Calculated properties

Crystal  Symmetry  System  Theory  Remark  Result  observed
TaNb$_5$C$_2$N$_4$  C2/m  (010)-plane biaxial strain: +1.6%, cell clamped out of plane  PET-OMAD-S (machine-learned potential)  -  energy relative to the unstrained cell 11.08 meV/atom; mean in-plane stress, positive in tension 9.920 GPa  -
NbWMo$_2$S$_8$  Cm  ε_[010] = +1.2%, uniaxial  GFN1-xTB (tight binding)  doubtful: the average over energy may be far from the value at the Fermi level itself, and can even change the other way  density of states within about 0.4 eV of the Fermi level 0.362 states/eV per atom  -
Zn2InAl3O8  R-3m  -  PBE+D3(BJ)  -  mean electron mass 0.30 electron masses  -
LaTi2BiO6  R32  +1.6% biaxial strain in the (0001) plane, other dimensions held  DFT-PBEsol  -  density of states within about 0.2 eV of the Fermi level 0.396 states/eV per atom; energy relative to the unstrained cell 7.671 meV/atom; mean in-plane stress, positive in tension 6.697 GPa  -
Mg4SeTe3  P-4m2  -  DFT-PBE  -  volume 32.4 Å³ per atom  -
Mo2SSeTe2  #8  [100]–[010] shear strain: +4.5%  rVV10  -  mean electron mass 0.74 electron masses  -
baddeleyite (ZrO$_2$)  -  (001)-plane biaxial strain: +1.5%  BLYP  doubtful  hole mass (harmonic mean over directions) 2.529 m_e  -
Y$_2$ZnCrO$_6$  P2$_1$/c  -  PBE+U  -  net moment 0.20 μB per atom  -
BaSrIn6  Fm-3m  -  PET-MAD-S 1.6 (machine-learned potential)  -  longitudinal speed of sound in a polycrystal 3.038 km/s; transverse speed of sound in a polycrystal 1.770 km/s; elastic Debye temperature 189.1 K  -
Ni2In-type Mn2Sn  P63/mmc  -0.5% uniaxial strain along [1-100]  DFT-PBE  -  lattice constant a 4.482 Å; lattice constant c 5.474 Å; density 7.942 g/cm³; mean distance to the nearest neighbour 2.639 Å; shortest distance from Mn to its first shell of neighbours 2.591 Å; longest distance from Mn to its first shell of neighbours 2.940 Å  unstrained Mn2Sn (filled NiAs (B8) type, P63/mmc): a = 4.351, c = 5.497 Å (Sn-saturated at 450 C, off-stoichiometric, X-ray diffraction)
ScNi6C2Te2  Pm  +1.2% biaxial strain in the (100) plane  DFT-PBEsol  -  volume 14.5 Å³ per atom  -
ordered Hg$_{0.5}$Zn$_{0.5}$Te  R3m  -  PBE+D3(BJ)+U  -  volume 31.4 Å³ per atom  -